Q: What does r2SCAN+D3(BJ) give for trigonal HfZrSe2Te2 in P-3m1?
A: The lowest optical phonon at the zone centre (negative if imaginary) is 22.85 cm⁻¹.

Q: What does HSE12 give for CaScCu2Ga2 in P-3m1?
A: The lowest optical phonon at the zone centre (negative if imaginary) is 91.84 cm⁻¹.